O vacancy with 2 Al in place of Zr and Hf beside it near the interface of orthorhombic Hf0.5Zr0.5O2(100) on amorphous SiO2, offset 0.7 Å from interface no. 1 toward the interior of the orthorhombic Hf0.5Zr0.5O2 by hybrid DFT (HSE06) (remark: one site in one model; a metastable level; includes a wider rearrangement of the stack; this method missed its lab check) => position of the -1/-2 level above the valence-band top of orthorhombic Hf0.5Zr0.5O2 4.78 eV
interstitial H near the interface of orthorhombic Hf0.5Zr0.5O2(100) on amorphous Al2O3, 2.5 Å into the amorphous Al2O3 from interface 2, bonded to 1 O at charge +1, bonded to 2 Al at charge -1 by hybrid DFT (HSE06) (remark: one site in one model; one charge is only metastable; this method missed its lab check) => position of the +1/0 level above the valence-band top of orthorhombic Hf0.5Zr0.5O2 6.07 eV, transition level below conduction band of orthorhombic Hf0.5Zr0.5O2 (+1/0) -0.50 eV, E(+1/0) − EV, with EV of amorphous Al2O3 5.68 eV, energy from the +1/0 transition level up to the amorphous Al2O3 CBM -0.25 eV